Calculated properties

Formula	Case	Functional	Remark	Energy to split into supported clusters of 3 and 3 atoms [eV]
supported Ir_6 cluster on bare α-MoO3(010)	lowest form found, unreacted with the surface	GGA-PBEsol	the same calculation in r2SCAN+rVV10 missed its lab check; includes a change of depth between the clusters	1.72